Calculated properties

a mean-field microkinetic model on rev-vdW-DF2 (worse than guessing on published processes) run on thermal ALD of Ni2Al3 on Al-terminated Ni2Al3(10-11) from Ni(dmap)2, then Al(CH3)2Cl, then H2, doses: 10 Pa for 2 s then 100 Pa for 10 s then 100 Pa for 10 s, with 5 s purges, dmap: 1-dimethylamino-2-propoxide (remark: this model missed its lab check; growth from the precursor alone may be false; the precursor already loosens a ligand as it lands; the model has no sink for the precursor's carbon, so any that stays limits growth; saturation is unsure, as dense layers rebuild the surface; self-limited growth, off the film's composition, with solid C favoured) finished: net Al deposition per ALD cycle at 200 °C = 0.23 atoms/nm², net Ni deposition per ALD cycle at 200 °C = 0.24 atoms/nm²
a mean-field microkinetic model on RPBE//rev-vdW-DF2 (worse than guessing on published processes) run on thermal ALD of NiAl on Al-terminated NiAl(100) from NiCl2, then Al(CH3)2Cl, then H2, doses: 10 Pa for 2 s then 100 Pa for 10 s then 100 Pa for 10 s, with 5 s purges (remark: this model missed its lab check; growth may be false or begin too cold, as the functionals may put it too far downhill; growth from the precursor alone may be false; saturation is unsure, as dense layers rebuild the surface; self-limited growth, off the film's composition, with solid C favoured; not yet steady) finished: net Al deposition per ALD cycle at 100 °C = 0.00 atoms/nm², net Ni deposition per ALD cycle at 100 °C = 1.3 atoms/nm²
a mean-field microkinetic model on rev-vdW-DF2 (worse than guessing on published processes) run on thermal ALD of CoAl on Al/Co-terminated CoAl(110) from Co(tmeda)Cl2, then Al(CH3)3, then H2, doses: 10 Pa for 2 s then 100 Pa for 10 s then 100 Pa for 10 s, with 5 s purges, tmeda: tetramethylethylenediamine (remark: this model missed its lab check; the model has no sink for the precursor's carbon, so any that stays limits growth; growth, with solid AlN favoured; the co-reactant alone keeps depositing its own metal) finished: net Al deposition per ALD cycle at 300 °C = 2.3 atoms/nm², net Co deposition per ALD cycle at 300 °C = 2.2 atoms/nm²